Relaxed structures from a DFT study of Al on Si's site next to B on Si's site in Si3N4 (P63/m)

They can include metastable forms and reference structures, such as a clean host or a free molecule. Learned potentials proposed many of the starting structures, and made any amorphous part.

A periodic cell (AlBN96Si70, charge -2), relaxed in DD-r2SCAN (24.8% exact exchange):
168
Lattice="0 -13.1054 0 11.3496 -6.5527 0 -3.7832 6.5527 11.5686" pbc="T T T"
N 8.58 -15.269 0.725
Si 5.365 -14.614 0.73
Si 9.981 -14.262 0.727
N 5.196 -12.896 0.729
N 8.932 -11.152 0.73
N 1.368 -11.15 0.723
Si -0.216 -10.458 0.733
Si 7.357 -10.429 0.737
N 0.001 -8.748 0.719
N 4.791 -8.719 0.707
N 7.556 -8.73 0.7
Si 1.585 -8.069 0.714
Si 6.185 -7.682 0.71
N 1.402 -6.348 0.717
N 8.971 -6.349 0.725
N 5.16 -4.544 0.703
Si 3.576 -3.883 0.718
N 0.994 -2.16 0.737
N 3.774 -2.173 0.722
Si 2.39 -1.151 0.731
Si 9.144 -8.067 0.802
N 6.172 -6.703 2.069
N 10.334 -17.512 2.175
Si 7.785 -15.775 2.177
N 6.205 -15.063 2.172
N 2.38 -13.311 2.171
N 9.974 -13.321 2.166
Si 5.181 -11.939 2.178
Si 2.212 -11.593 2.167
Si 9.773 -11.601 2.176
N 3.79 -10.927 2.152
N 6.572 -10.926 2.183
Si 4.01 -9.206 2.183
N 2.412 -8.517 2.157
Si 8.934 -5.463 2.208
Si 1.372 -5.392 2.165
Si 5.995 -5.039 2.151
N 0 -4.358 2.164
N 2.782 -4.392 2.165
N 7.585 -4.366 2.179
Si 0.15 -2.625 2.196
N 9.953 -8.474 2.255
N 8.583 -15.256 3.621
Si 5.373 -14.614 3.621
Si 9.988 -14.255 3.62
N 5.195 -12.897 3.618
N 8.939 -11.232 3.618
N 1.38 -11.142 3.612
Si -0.208 -10.458 3.613
Si 7.432 -10.38 3.617
N 0.006 -8.746 3.615
N 4.785 -8.748 3.611
N 7.774 -8.75 3.614
Si 1.592 -8.066 3.61
B 9.141 -8.087 3.614
Al 6.314 -7.685 3.612
N 8.959 -6.444 3.614
N 1.403 -6.344 3.612
N 5.169 -4.579 3.614
Si 3.591 -3.897 3.614
N 1.027 -2.178 3.613
N 3.79 -2.183 3.615
Si 2.405 -1.158 3.612
Si 4.011 -9.207 5.039
Si 8.934 -5.463 5.02
Si 0.15 -2.626 5.03
N -1.397 -1.922 4.972
Si 5.182 -11.94 5.059
Si 2.213 -11.593 5.057
N 3.791 -10.927 5.076
N 6.572 -10.927 5.052
N 2.413 -8.517 5.062
N -1.376 -6.768 5.075
Si 1.372 -5.391 5.058
Si -1.577 -5.048 5.06
Si 5.995 -5.038 5.078
N 0 -4.358 5.063
N 2.782 -4.393 5.062
N 7.585 -4.365 5.055
Si 7.784 -2.669 5.065
N 6.204 -1.957 5.07
N 2.379 -0.206 5.053
N -1.016 2.147 5.052
N 6.173 -6.703 5.155
Si 9.144 -8.067 6.426
N 8.578 -15.267 6.518
N 5.197 -12.896 6.509
N 8.931 -11.154 6.507
N 1.369 -11.148 6.5
Si -0.215 -10.458 6.493
Si 7.356 -10.43 6.499
N 0.001 -8.747 6.513
N 4.793 -8.719 6.514
N 7.556 -8.731 6.528
Si 1.585 -8.067 6.502
Si -1.369 -7.709 6.515
Si 6.187 -7.681 6.514
N 1.401 -6.347 6.506
N 8.972 -6.349 6.503
N 5.16 -4.544 6.526
Si 3.576 -3.883 6.509
N 0.993 -2.162 6.488
N 3.774 -2.173 6.506
Si 5.365 -1.509 6.515
Si 2.389 -1.152 6.493
Si 3.993 -9.215 7.949
Si 0.191 -2.658 7.931
N -1.384 -1.964 7.917
N 2.37 -0.206 7.938
Si -2.412 1.143 7.935
Si 2.198 1.511 7.945
N -1.016 2.165 7.948
Si 5.161 -11.957 7.957
N 3.782 -10.925 7.96
N 6.554 -10.941 7.954
N 2.411 -8.513 7.956
N -1.401 -6.761 7.961
N 6.148 -6.753 7.983
Si 1.372 -5.402 7.952
Si -1.588 -5.042 7.95
Si 5.978 -5.038 7.96
N -0.004 -4.371 7.951
N 2.768 -4.387 7.955
N 7.565 -4.368 7.959
Si 7.769 -2.661 7.962
N 6.193 -1.955 7.97
Si 7.352 -10.444 9.401
N -0.005 -8.735 9.402
N 4.791 -8.722 9.405
N 7.56 -8.737 9.405
Si 1.581 -8.064 9.401
Si -1.382 -7.704 9.407
Si 6.185 -7.702 9.409
N 1.401 -6.346 9.401
N -2.419 -4.595 9.399
N 5.149 -4.587 9.41
Si 3.571 -3.889 9.405
N 1.002 -2.17 9.38
N 3.775 -2.182 9.39
Si -2.204 -1.514 9.369
Si 5.361 -1.512 9.428
Si 2.396 -1.151 9.382
N -2.38 0.205 9.39
N 5.184 0.205 9.406
N 1.367 1.968 9.388
Si -0.212 2.661 9.392
N -2.78 4.389 9.412
N 3.781 -10.923 10.846
N 6.551 -10.943 10.847
N 2.413 -8.508 10.848
N -1.408 -6.758 10.85
Si -1.585 -5.041 10.846
N -0.002 -4.372 10.836
N 2.77 -4.387 10.85
N 7.564 -4.37 10.844
Si 0.206 -2.659 10.839
N -1.375 -1.962 10.825
N 2.361 -0.201 10.809
Si -2.411 1.148 10.838
Si 2.195 1.513 10.839
N -1.015 2.167 10.84
Si 5.154 -11.963 10.861
Si 3.989 -9.218 10.851
N 6.164 -6.76 10.855
Si 1.377 -5.4 10.851
Si 5.979 -5.041 10.855
Si 7.758 -2.657 10.864
N 6.184 -1.962 10.879

A periodic cell (AlBN96Si70), relaxed in r2SCAN:
168
Lattice="0 -13.173 0 11.4081 -6.5865 0 -3.8027 6.5865 11.6245" pbc="T T T"
N 8.62 -15.341 0.727
Si 5.396 -14.695 0.729
Si 10.031 -14.34 0.712
N 5.168 -12.977 0.719
N 1.37 -11.205 0.726
N 9.013 -11.236 0.731
Si -0.216 -10.505 0.719
N -0.003 -8.792 0.711
N 4.773 -8.831 0.737
Si 1.59 -8.118 0.723
N 1.421 -6.388 0.73
N 8.977 -6.379 0.725
N 5.188 -4.601 0.748
Si 3.603 -3.915 0.736
N 1.078 -2.215 0.706
N 3.812 -2.198 0.735
Si 2.443 -1.151 0.723
Si 7.42 -10.597 0.79
Si 9.312 -8.065 0.785
Al 6.159 -7.682 0.905
N 7.717 -8.847 1.351
N 10.378 -17.591 2.174
Si 7.808 -15.842 2.179
N 6.234 -15.119 2.185
N 2.382 -13.374 2.18
N 10.023 -13.4 2.174
Si 5.133 -12.054 2.183
Si 9.861 -11.683 2.186
Si 2.201 -11.646 2.186
N 6.585 -11.136 2.168
N 3.792 -10.974 2.223
Si 4.005 -9.245 2.191
N 2.402 -8.569 2.188
N 10.236 -8.426 2.163
Si 1.406 -5.444 2.187
Si 8.957 -5.414 2.184
Si 5.973 -5.039 2.249
N 0.027 -4.395 2.184
N 2.79 -4.403 2.195
N 7.585 -4.383 2.184
Si 0.307 -2.69 2.179
N 5.965 -6.725 2.438
N 7.792 -8.923 2.941
Si 7.428 -10.564 3.538
Si 9.259 -8.084 3.535
N 8.615 -15.355 3.638
Si 5.393 -14.696 3.645
Si 10.021 -14.342 3.636
N 5.186 -12.976 3.645
N 8.999 -11.278 3.634
N 1.363 -11.205 3.64
Si -0.221 -10.506 3.633
N -0.011 -8.792 3.637
N 4.806 -8.648 3.647
Si 1.579 -8.112 3.639
N 1.415 -6.384 3.645
N 8.998 -6.384 3.626
N 3.792 -2.162 3.646
Si 2.424 -1.128 3.649
B 5.629 -7.406 3.673
N 5.174 -4.471 3.676
Si 3.57 -3.868 3.656
N 1.064 -2.201 3.656
N 6.6 -10.944 5.018
N 5.998 -6.796 4.998
N -1.419 -1.993 5.03
Si 5.188 -11.992 5.065
Si 2.212 -11.636 5.094
N 3.807 -10.955 5.073
Si 4.006 -9.235 5.078
N 2.407 -8.56 5.096
N -1.403 -6.813 5.096
Si 1.384 -5.43 5.098
Si 8.974 -5.433 5.079
Si -1.588 -5.095 5.094
Si 5.981 -5.054 5.08
N -0.006 -4.399 5.089
N 2.773 -4.394 5.108
N 7.589 -4.405 5.092
Si 0.2 -2.685 5.077
Si 7.804 -2.684 5.092
N 6.231 -1.958 5.1
N 2.386 -0.187 5.103
N -1.029 2.171 5.088
N 7.581 -8.754 6.398
N 8.612 -15.356 6.547
N 5.234 -12.942 6.522
N 1.374 -11.201 6.55
N 8.97 -11.201 6.53
Si -0.213 -10.504 6.543
Si 7.393 -10.478 6.495
N -0.007 -8.788 6.549
N 4.8 -8.779 6.542
Si 1.582 -8.104 6.549
Si 9.177 -8.097 6.499
Si -1.389 -7.755 6.548
Si 6.164 -7.732 6.452
N 9.005 -6.378 6.53
N 0.988 -2.158 6.533
Si 5.389 -1.5 6.545
N 1.412 -6.375 6.554
N 5.172 -4.593 6.551
Si 3.589 -3.895 6.558
N 3.793 -2.176 6.569
Si 2.4 -1.144 6.554
N 6.188 -6.799 7.94
Si 5.188 -12.003 7.98
N 3.797 -10.981 7.995
N 6.585 -10.972 7.958
Si 3.998 -9.265 7.993
N 2.418 -8.553 8
N -1.419 -6.792 7.993
Si 1.38 -5.417 8.004
Si -1.6 -5.065 7.989
Si 6.007 -5.074 7.984
N -0.009 -4.385 7.99
N 2.78 -4.384 8.018
N 7.598 -4.393 7.998
Si 0.194 -2.664 7.995
Si 7.799 -2.676 7.997
N -1.403 -1.975 7.961
N 6.213 -1.965 8.008
N 2.388 -0.213 8.013
Si -2.425 1.157 7.991
Si 2.206 1.513 8.009
N -1.021 2.174 7.998
Si 7.388 -10.499 9.427
N 4.814 -8.757 9.437
N 7.596 -8.784 9.4
Si -1.392 -7.74 9.447
Si 6.217 -7.745 9.405
N -2.439 -4.621 9.44
N 5.178 -4.626 9.45
Si -2.221 -1.522 9.428
N -2.395 0.203 9.441
N 5.229 0.218 9.436
N -2.801 4.414 9.449
N -0.007 -8.774 9.452
Si 1.588 -8.096 9.453
N 1.426 -6.364 9.457
Si 3.601 -3.905 9.472
N 1.001 -2.169 9.451
Si 5.389 -1.502 9.464
Si 2.4 -1.134 9.5
N 1.377 1.982 9.458
Si -0.205 2.677 9.451
N 3.801 -2.187 9.564
Si 5.165 -12.005 10.889
N 3.802 -10.959 10.902
N 6.582 -11.001 10.887
Si 4.011 -9.249 10.896
N 2.431 -8.541 10.901
N -1.419 -6.792 10.897
N 6.204 -6.808 10.875
Si 1.371 -5.419 10.912
Si -1.599 -5.068 10.895
Si 6.029 -5.09 10.888
N -0.012 -4.397 10.885
N 2.799 -4.381 10.943
N 7.612 -4.403 10.9
Si 0.196 -2.675 10.915
Si 7.829 -2.692 10.906
N -1.398 -1.981 10.882
N 6.218 -1.979 10.927
N 2.434 -0.184 10.912
Si -2.407 1.146 10.9
Si 2.216 1.51 10.918
N -1.012 2.172 10.904

A periodic cell (AlBN96Si70, charge -1, net moment 1 μB), relaxed in r2SCAN:
168
Lattice="0 -13.173 0 11.4081 -6.5865 0 -3.8027 6.5865 11.6245" pbc="T T T"
N 8.624 -15.347 0.728
Si 5.392 -14.692 0.733
Si 10.032 -14.338 0.726
N 5.226 -12.963 0.733
N 1.374 -11.207 0.726
N 8.981 -11.211 0.733
Si -0.215 -10.511 0.733
Si 7.4 -10.496 0.739
N 0.001 -8.793 0.714
N 4.814 -8.766 0.711
Si 1.591 -8.108 0.713
Si 6.203 -7.717 0.718
N 1.409 -6.38 0.72
N 9.02 -6.379 0.73
N 5.186 -4.568 0.707
Si 3.593 -3.902 0.721
N 0.991 -2.164 0.745
N 3.792 -2.184 0.727
Si 2.402 -1.155 0.735
N 7.594 -8.777 0.796
Si 9.199 -8.096 0.809
N 6.203 -6.731 2.083
N 10.389 -17.6 2.184
Si 7.826 -15.852 2.187
N 6.237 -15.143 2.183
N 2.393 -13.379 2.183
N 10.025 -13.392 2.175
Si 5.193 -12.011 2.188
Si 2.218 -11.654 2.178
Si 9.834 -11.67 2.178
N 3.807 -10.985 2.162
N 6.605 -10.991 2.196
Si 4.02 -9.258 2.188
N 2.423 -8.56 2.165
Si 8.985 -5.48 2.214
Si 1.384 -5.422 2.175
Si 6.025 -5.051 2.161
N 0.001 -4.38 2.176
N 2.795 -4.413 2.175
N 7.626 -4.387 2.193
Si 0.161 -2.644 2.209
N 10.002 -8.511 2.283
N 8.627 -15.332 3.639
Si 5.402 -14.695 3.639
Si 10.04 -14.332 3.637
N 5.223 -12.968 3.636
N 8.995 -11.29 3.635
N 1.386 -11.2 3.63
Si -0.207 -10.51 3.63
Si 7.461 -10.525 3.634
N 0.007 -8.79 3.63
N 4.804 -8.803 3.627
N 7.817 -8.788 3.632
Si 1.599 -8.106 3.626
B 9.268 -8.068 3.631
Al 6.27 -7.69 3.629
N 9.02 -6.477 3.631
N 1.411 -6.376 3.629
N 5.194 -4.601 3.632
Si 3.607 -3.916 3.632
N 1.034 -2.185 3.63
N 3.809 -2.194 3.635
Si 2.422 -1.162 3.631
Si 8.985 -5.479 5.048
N -1.406 -1.924 4.979
Si 5.193 -12.012 5.084
Si 2.218 -11.655 5.082
N 3.808 -10.985 5.1
N 6.605 -10.992 5.073
Si 4.021 -9.259 5.066
N 2.424 -8.559 5.086
N -1.384 -6.805 5.099
Si 1.384 -5.421 5.084
Si -1.574 -5.083 5.091
Si 6.026 -5.051 5.102
N 0.001 -4.38 5.085
N 2.795 -4.413 5.088
N 7.626 -4.387 5.076
Si 7.826 -2.678 5.09
Si 0.161 -2.644 5.051
N 6.235 -1.97 5.097
N 2.393 -0.206 5.078
N -1.019 2.16 5.076
N 6.203 -6.73 5.175
N 5.228 -12.964 6.54
N 1.375 -11.207 6.533
N 8.981 -11.211 6.536
Si -0.215 -10.51 6.526
Si 7.4 -10.497 6.53
N 0.001 -8.792 6.543
N 4.818 -8.767 6.542
N 7.595 -8.777 6.467
Si 1.592 -8.108 6.534
Si 9.199 -8.096 6.453
Si -1.376 -7.751 6.548
Si 6.205 -7.717 6.539
N 1.409 -6.379 6.538
N 9.019 -6.379 6.532
Si 3.594 -3.902 6.542
N 0.99 -2.166 6.516
N 3.791 -2.185 6.545
Si 5.392 -1.52 6.55
Si 2.401 -1.156 6.526
N 8.62 -15.344 6.552
N 5.186 -4.568 6.557
N -1.398 -1.977 7.944
Si 5.186 -12.018 7.995
N 3.802 -10.982 7.997
N 6.589 -10.993 7.986
Si 4.011 -9.263 7.988
N 2.424 -8.556 7.993
N -1.41 -6.796 8
N 6.186 -6.792 8.013
Si 1.38 -5.429 7.992
Si -1.594 -5.071 7.992
Si 6.011 -5.065 7.996
N -0.004 -4.393 7.987
N 2.781 -4.406 7.996
N 7.604 -4.391 7.995
Si 0.19 -2.672 7.967
Si 7.807 -2.674 8.002
N 6.222 -1.968 8.013
N 2.385 -0.208 7.979
Si -2.423 1.153 7.976
Si 2.209 1.518 7.985
N -1.021 2.176 7.986
Si 7.393 -10.499 9.443
N -0.005 -8.78 9.447
N 4.815 -8.767 9.449
N 7.599 -8.783 9.421
Si 1.589 -8.105 9.446
Si 6.215 -7.744 9.449
N 1.412 -6.377 9.448
N -2.431 -4.619 9.444
N 1.002 -2.177 9.423
Si -2.215 -1.519 9.41
Si 2.405 -1.157 9.43
N -2.391 0.206 9.434
N 1.373 1.974 9.435
Si -0.212 2.675 9.438
Si -1.39 -7.744 9.454
N 5.174 -4.616 9.454
Si 3.591 -3.911 9.451
N 3.793 -2.194 9.465
Si 5.388 -1.518 9.476
N 5.216 0.207 9.451
N -2.799 4.415 9.461
Si 5.183 -12.02 10.91
N 3.801 -10.98 10.9
N 6.586 -10.998 10.897
Si 4.008 -9.264 10.903
N 2.425 -8.552 10.9
N -1.416 -6.793 10.903
N 6.197 -6.796 10.903
Si 1.382 -5.428 10.904
Si -1.594 -5.068 10.898
Si 6.013 -5.071 10.903
N -0.003 -4.393 10.89
N 2.785 -4.404 10.908
N 7.603 -4.393 10.897
Si 0.203 -2.673 10.887
Si 7.797 -2.672 10.918
N -1.385 -1.972 10.873
N 6.208 -1.977 10.942
N 2.38 -0.206 10.868
Si -2.422 1.155 10.89
Si 2.207 1.521 10.892
N -1.021 2.179 10.893

A periodic cell (AlBN96Si70, charge -2), relaxed in r2SCAN:
168
Lattice="0 -13.173 0 11.4081 -6.5865 0 -3.8027 6.5865 11.6245" pbc="T T T"
N 8.624 -15.347 0.729
Si 5.393 -14.689 0.734
Si 10.033 -14.336 0.731
N 5.224 -12.963 0.732
N 1.375 -11.207 0.726
N 8.977 -11.209 0.734
Si -0.217 -10.512 0.736
Si 7.395 -10.483 0.74
N 0.001 -8.793 0.723
N 4.816 -8.763 0.711
N 7.595 -8.775 0.704
Si 1.593 -8.11 0.717
Si 6.217 -7.721 0.713
N 1.41 -6.381 0.72
N 9.018 -6.383 0.729
N 5.186 -4.568 0.707
Si 3.595 -3.903 0.722
N 0.999 -2.171 0.74
N 3.794 -2.184 0.726
Si 2.402 -1.157 0.734
Si 9.192 -8.108 0.806
N 6.204 -6.738 2.08
N 10.387 -17.603 2.186
Si 7.825 -15.857 2.188
N 6.237 -15.14 2.182
N 2.391 -13.379 2.181
N 10.025 -13.389 2.177
Si 5.208 -12 2.189
Si 2.224 -11.653 2.178
Si 9.824 -11.66 2.187
N 3.81 -10.983 2.162
N 6.605 -10.983 2.194
Si 4.031 -9.253 2.194
N 2.425 -8.561 2.167
Si 8.98 -5.491 2.219
Si 1.38 -5.419 2.176
Si 6.026 -5.066 2.161
N 0 -4.38 2.174
N 2.796 -4.415 2.175
N 7.624 -4.389 2.189
Si 0.15 -2.638 2.206
N 10.004 -8.518 2.267
N 8.628 -15.334 3.638
Si 5.401 -14.689 3.638
Si 10.039 -14.329 3.637
N 5.223 -12.964 3.636
N 8.985 -11.29 3.636
N 1.387 -11.199 3.629
Si -0.209 -10.512 3.631
Si 7.47 -10.432 3.635
N 0.006 -8.791 3.633
N 4.81 -8.792 3.629
N 7.815 -8.794 3.632
Si 1.6 -8.107 3.627
B 9.187 -8.13 3.632
Al 6.345 -7.725 3.63
N 9.006 -6.479 3.632
N 1.411 -6.377 3.629
N 5.195 -4.604 3.632
Si 3.61 -3.917 3.631
N 1.032 -2.188 3.63
N 3.809 -2.194 3.632
Si 2.417 -1.165 3.63
Si 8.98 -5.491 5.044
N -1.405 -1.931 4.996
Si 5.208 -12.001 5.083
Si 2.224 -11.653 5.081
N 3.81 -10.983 5.101
N 6.605 -10.983 5.076
Si 4.032 -9.254 5.063
N 2.426 -8.561 5.087
N -1.383 -6.803 5.099
Si 1.38 -5.419 5.083
Si -1.585 -5.074 5.085
Si 6.026 -5.065 5.103
N 0 -4.38 5.088
N 2.796 -4.416 5.087
N 7.624 -4.388 5.08
Si 7.824 -2.683 5.089
Si 0.15 -2.639 5.055
N 6.237 -1.967 5.095
N 2.391 -0.206 5.077
N -1.021 2.158 5.076
N 6.205 -6.738 5.179
N 8.622 -15.345 6.549
N 5.224 -12.963 6.54
N 1.375 -11.205 6.531
N 8.976 -11.212 6.539
Si -0.217 -10.512 6.524
Si 7.394 -10.483 6.53
N 0.001 -8.792 6.544
N 4.818 -8.764 6.545
Si 1.593 -8.109 6.533
Si 9.192 -8.109 6.457
Si -1.376 -7.749 6.546
Si 6.219 -7.72 6.546
N 1.408 -6.38 6.538
N 9.019 -6.382 6.534
Si 3.595 -3.903 6.541
N 0.999 -2.173 6.52
N 3.793 -2.185 6.537
Si 5.393 -1.517 6.546
Si 2.401 -1.157 6.524
N 7.595 -8.775 6.559
N 5.186 -4.568 6.557
Si 5.188 -12.019 7.995
N 3.801 -10.981 7.998
N 6.588 -10.998 7.993
Si 4.014 -9.262 7.987
N 2.425 -8.557 7.994
N -1.409 -6.795 7.999
N 6.179 -6.787 8.022
Si 1.379 -5.429 7.991
Si -1.597 -5.068 7.988
Si 6.009 -5.064 7.998
N -0.004 -4.394 7.99
N 2.783 -4.41 7.994
N 7.604 -4.391 7.997
Si 0.193 -2.671 7.97
Si 7.809 -2.675 8
N -1.39 -1.974 7.955
N 6.226 -1.964 8.008
N 2.382 -0.206 7.976
Si -2.425 1.149 7.974
Si 2.21 1.519 7.984
N -1.021 2.175 7.986
Si 7.39 -10.498 9.446
N -0.005 -8.78 9.447
Si 1.59 -8.105 9.446
N 1.409 -6.379 9.447
N -2.432 -4.619 9.445
N 1.007 -2.18 9.426
N 3.794 -2.193 9.436
Si -2.215 -1.522 9.415
Si 2.408 -1.156 9.428
N -2.392 0.205 9.435
N 1.373 1.978 9.433
Si -0.213 2.674 9.437
N 4.816 -8.767 9.451
N 7.599 -8.782 9.45
Si -1.389 -7.743 9.452
Si 6.217 -7.742 9.454
N 5.175 -4.611 9.456
Si 3.589 -3.909 9.451
Si 5.389 -1.52 9.473
N 5.211 0.206 9.452
N -2.794 4.412 9.457
Si 5.181 -12.025 10.914
N 3.8 -10.979 10.898
N 6.585 -11.001 10.9
Si 4.01 -9.265 10.903
N 2.426 -8.551 10.9
N -1.416 -6.793 10.902
N 6.195 -6.794 10.907
Si 1.384 -5.428 10.904
Si -1.593 -5.067 10.898
Si 6.009 -5.067 10.908
N -0.002 -4.394 10.889
N 2.785 -4.41 10.903
N 7.603 -4.393 10.896
Si 0.208 -2.673 10.892
Si 7.798 -2.67 10.916
N -1.382 -1.972 10.878
N 6.216 -1.972 10.931
N 2.373 -0.202 10.862
Si -2.423 1.154 10.89
Si 2.206 1.521 10.891
N -1.021 2.178 10.892
